Calculated properties

## CrIr3 (Pm-3m)
DFT-r2SCAN results
sizes of spin moments (with spin-orbit coupling, Cr): 2.35 μB
sizes of spin moments (with spin-orbit coupling, Ir): 0.31 μB
net spin moment (with spin-orbit coupling): 1.43 μB per formula unit

## PtBaGeO$_{6}$ (P312)
DFT-r2SCAN results
sizes of spin moments (with spin-orbit coupling, Pt): 0.51 μB
sizes of spin moments (with spin-orbit coupling, O): 0.18 μB

## Ir$_{2}$CaO$_{6}$ (P$\bar{3}$1m)
DFT-r2SCAN results
sizes of spin moments (with spin-orbit coupling, Ir): 0.62 μB

## NpNaF$_{4}$ (I4$_{1}$/amd)
DFT-r2SCAN results
sizes of spin moments (with spin-orbit coupling, Np): 3.38 μB

## triclinic WCuO$_{4}$
DFT-r2SCAN results
sizes of spin moments (with spin-orbit coupling, Cu): 0.68 μB

## NiLa$_{2}$Ba$_{2}$Te$_{2}$O$_{12}$ (R$\bar{3}$)
r2SCAN+U results
sizes of spin moments (with spin-orbit coupling, Ni): 1.71 μB